First-principles data

beta-gallia, N–vacancy complex (NO–VGa), with the Ga site 4-coordinated by O (⟨d⟩ = 1.84 Å) and the O site 3-coordinated by Ga (⟨d⟩ = 1.91 Å), net spin moment 1 μ_B at q = +3, 0 μ_B at q = +2, q = +2 metastable
functional: HISS
remark: one charge is never the lowest (negative U); the same atoms are lower as another defect; it has rearranged away from the named sites; such values missed their lab check
vertical luminescence energy for conduction-band electron capture, initial defect charge +3: 0.64 eV
E_opt (vertical), electron photoionization to the conduction band from charge +2: 4.85 eV

hexagonal lanthanum(III) oxide, Hf replacing La (HfLa), μ_tot(q = 0) = 1 μB, μ_tot(q = -1) = 0 μB, q = 0 in a metastable atomic configuration
functional: HSE06
remark: one charge is never the lowest (negative U); the host also self-traps holes; such energies were too low in their lab check
Eem for hole capture at q = -1 (vertical, if radiative): 3.98 eV

hafnium zirconate in Pc, oxygen divacancy (VO–VO), two O sites: 2 Hf + 1 Zr at d̄ = 2.11 Å, and 2 Hf + 2 Zr at d̄ = 2.19 Å, M = 1 μB (q = +3), 0 μB (q = +2), metastable at q = +3
functional: HISS
remark: one charge is never the lowest (negative U); the pair isn't bound at some charges; the host also self-traps holes; such values missed their lab check
Eem for hole capture at q = +2 (vertical, if radiative): 3.12 eV
optical ionization energy (vertical) for hole detrapping from charge +3: 5.24 eV

monoclinic hafnium dioxide in P2_1/c, W–vacancy complex (WHf–VO), O site with 4 Hf ligands, mean bond length 2.20 Å, net spin moment 2 μB when the charge is 0 and 3 μB when it is -1, metastable geometry at charge -1
functional: r2SCAN
remark: the host also self-traps holes; such energies were too low in their lab check
Eem for hole capture at q = -1 (vertical, if radiative): 3.62 eV